First-principles data

Ti<sub>4</sub>SiAs<sub>3</sub> [P-6m2, #187], spin-orbit: if heavy / linear response in r2SCAN / electron-phonon coupling λ 0.29
HfOBr<sub>2</sub> [Immm, #71] / r2SCAN / bulk modulus 32 GPa
WC-type ZrS / r2SCAN / mean absorption of a small sphere in water from 400 to 700 nm 13.2 μm² per μm³
Sc<sub>2</sub>S<sub>3</sub> [Immm, #71] / r2SCAN / volume 21.6 Å³/atom